RuRhNi in #156
functional: GGA-PBE
DOS near E_F (about ±0.2 eV): 1.503 states/eV per atom
mean Fermi velocity ⟨v_F⟩: 3.389 10⁵ m/s
spin polarisation near the Fermi level: -7.31 %
directionally averaged bare plasma frequency: 6.890 eV
Drude plasma frequency for light polarized in the basal plane: 7.248 eV
c-axis unscreened plasma energy: 6.111 eV

CrMnSe2 in #164, under 2.5 GPa pressure
functional: GGA-PBE
remark: not the ground state
DOS near E_F (about ±0.2 eV): 0.500 states/eV per atom
spin polarisation near the Fermi level: -6.44 %
largest on-site spin moment: 3.797 Bohr magnetons